Calculated properties

- Mg2AuInS4 (I-42m): PET-MAD-S 1.6 (machine-learned potential) volume 23.4 Å³ per atom